deposition of solid Ni from gaseous Ni(CH₂CHCH₂)₂ and H₂O by Ni(CH₂CHCH₂)₂ + 12 H₂O → Ni + 6 CO₂ + 17 H₂, with all other species gaseous by ωB97M(2) with measured sublimation enthalpies (remark: the same calculation in ωB97M-V missed its lab check) → reaction enthalpy at 298 K 4.65 eV
B3 aluminum arsenide, aluminum on the arsenic site, charge state +4 by r²SCAN (remark: such values missed their lab check; one k-point can split like atoms by about 0.3 eV) → ΔEB(As 3d) relative to the perfect crystal (initial state, mean of 3 atoms 3.3 Å from the defect centre) 1.82 eV, ΔEB(As 3d) relative to the perfect crystal (initial state, mean of 5 atoms 4.2 Å from the defect centre) 1.23 eV
InN (P63mc) with C on 6.25% of the In sites (2.0×10²¹ cm⁻³), periodic array of neutral dopants, at the undoped r2SCAN lattice, site symmetry m, no spin-orbit coupling by LAK on r2SCAN geometries (remark: the same calculation in HSE06 missed its lab check; the host is distorted throughout the cell; the Fermi level is uncertain) → EF − E_VBM 1.959 eV, optical band gap widening 1.871 eV
silanol-terminated SiO₂(101) in the α-cristobalite structure, αOH = 4.9 OH/nm² (single silanols only), reaction O-SiH2I* + H2O + H2O → O-SiH2(OH)* + HI + H2O (co-reactant's ligand exchange; following O-H* + SiH2I2 → O-SiH2I* + HI; the grafted Si is bonded to one O of the surface), surface supercell of 1.63 nm² by ωB97M-V//r2SCAN+rVV10 with a CCSD(T) cluster correction (remark: r2SCAN+rVV10 missed its lab check on barriers; a higher saddle may lie on the way) → activation energy (largest minimum-to-saddle rise) 0.78 eV
free-molecule process BF₃(thf) + e⁻ → BF₂(thf)⁺ + F⁻ + e⁻, thf: tetrahydrofuran by CCSD(T)//ωB97X-D3(BJ) (remark: not checked against measurements) → 0 K thermochemical limit for the reaction 8.70 eV
HfSiO4 (I41/amd), B on Si's site next to La on Hf's site, in its lowest form at each charge by HSE06 (remark: the pair may not be bound; not checked against measurements) → ΔEf (q = -2, EF = E_VBM) at a hydrostatic volume change ΔV/V0 = -1.5% 254 meV, ΔEf (q = -2, EF = E_VBM) at a hydrostatic volume change ΔV/V0 = +1.5% -259 meV, formation energy at -2% (001) biaxial strain relative to the unstrained crystal, charge state -2, Fermi level at the valence band maximum 521 meV, formation energy at +2% (001) biaxial strain relative to the unstrained crystal, charge state -2, Fermi level at the valence band maximum -537 meV, formation enthalpy change of the defect in charge state -2 with uniaxial loading along [100] to -1% strain, preferred orientation, Fermi energy at the valence-band edge 120 meV, formation enthalpy change of the defect in charge state -2 with uniaxial loading along [100] to +1% strain, preferred orientation, Fermi energy at the valence-band edge -129 meV
the gas-phase dissociative electron attachment e⁻ + YH(OiPr)2 → YH(OiPr) + OiPr⁻ by ωB97M-V//ωB97X-D3(BJ) (remark: not checked against measurements) → 0 K thermochemical limit for the reaction 3.31 eV
boron nitride (F4̄3m), oxygen-carbon pair (O_N–C_B), charge +1, spin 1/2, about C3v symmetry, nucleus: N with 4 B at 1.54 to 1.56 Å, 3.72 Å from the atom with the most spin, mean of 3 alike by HSE06 → ¹⁴N isotropic hyperfine coupling constant 4.15 MHz, ¹⁴N anisotropic hyperfine constant b (A∥ = a + 2b) 0.47 MHz, quadrupolar coupling constant CQ for nitrogen-14 0.10 MHz, Voronoi atomic spin population ρ 0.007 electrons, s-projected spin magnetization within the atom's PAW sphere 0.001 electrons, integrated p spin density inside the atomic PAW sphere 0.005 electrons